First-principles data

Compound, Symmetry, Case, Theory, Remark, Result
YAl2Si2, P-3m1, "(10-11) surface, ending in Al over Si", r²SCAN, -, vacuum work function 3.48 eV
CrTaF6, I4/mmm, "(112) facet, terminated by half a layer of F over F", r²SCAN, -, local magnetic moment of the topmost Cr atoms 3.51 μ_B; local magnetic moment of the topmost Ta atoms 0.03 μ_B
Ca2Sn3O8, C2/m, "(100) facet, terminated by Ca over 4 O", r²SCAN, -, E − E_VBM of occupied surface states 0.12 eV; scalar surface stress ½ Tr f (positive if tensile) -1.2 N/m
zircon-type ZrSiO4, -, "Cu hopping between interstitial positions, q = +2, unpaired electrons: 1", r²SCAN, this method missed its lab check, migration energy E_m parallel to [0 0 1] 0.31 eV
bixbyite In2O3, Ia-3, Ga on In's site next to a vacancy of O, HSE, -, "association energy (Fermi level at the host's own trapped hole's level, energy cost of separating the pair) 0.37 eV; association energy (Fermi level in the middle of the gap, energy cost of separating the pair) 0.50 eV; association energy (Fermi level at the conduction band minimum, energy cost of separating the pair) 0.41 eV; association energy (neutral pair from neutral constituents, energy cost of separating the pair) 0.41 eV"
K2GeAs2, Ibam, electron self-trapping, r2SCAN+rVV10, no self-trapped carrier was found, stabilisation energy of the self-trapped state 0.00 eV
Mg6ZrO8, Fm-3m, "F substituting for O, 24e site (0.24, 0, 0)", r2SCAN with HSE06 band edges, "further charges may be stable; The perfect crystal gains by a distortion that a defect or a carrier set off in another calculation, so it is probably unstable at 0 K, and these numbers are for the undistorted form", "zero-phonon line for hole capture in charge state 0 4.79 eV; E_rel (h⁺ capture at q = 0) 1.41 eV; average phonon energy for hole capture in charge state 0 67 meV; Huang–Rhys factor S (lower bound, hole capture, q = 0) 20.9; classical barrier for nonradiative hole capture in charge state 0 2.03 eV; PL band maximum ħω_max for radiative capture of a VBM hole in charge state 0 3.38 eV"
Ti2VO6, P42/mnm, -, r2SCAN+U, -, V/N 10.2 Å³ per atom
C2H5CdN3O5S, P-1, "(1-12) facet, terminated by O over HO, from the bulk band edges", r2SCAN+rVV10, -, electron affinity χ 2.10 eV
ZnO1−xSx (x = 0.031), F-43m, random-alloy phase, HSE, -, calculated fundamental gap including spin–orbit effects 2.32 eV; calculated E_g bowing factor 2.77 eV
(LaxDy1−x)2O3 (x = 0.75), Ia-3, random-alloy phase, HSE, 4f levels left out, calculated E_gap 4.96 eV
Ti3TaC4, Cmmm, "(010) facet, terminated by TiTaC2 over Ti2C2", r²SCAN, -, vacuum work function 3.85 eV
monoclinic zirconium(IV) oxide, -, "Pd hopping between interstitial positions, q = +2", r²SCAN, this method missed its lab check, E_m in the (1 0 0) plane 3.51 eV
periclase (magnesium monoxide), -, "Au interstitial defect, growth conditions giving the lowest defect formation energy", r2SCAN with HSE06 band edges, further charges may be stable, defect formation energy of the +3 charge state for E_F at the valence band edge 5.44 eV; defect formation energy of the +2 charge state for E_F at the valence band edge 6.27 eV; defect formation energy of the +1 charge state for E_F at the valence band edge 7.40 eV; defect formation energy of the 0 charge state for E_F at the valence band edge 12.58 eV; defect formation energy of the -1 charge state for E_F at the valence band edge 17.96 eV
Cu3PO4 (cuprous phosphate), I-42m, "(101) facet, terminated by O over Cu", r²SCAN, -, vacuum work function 5.54 eV
1T-lithium vanadium disulfide, -, "neutral S vacancy, μ_S at the S-rich limit", r²SCAN, -, defect formation energy 2.46 eV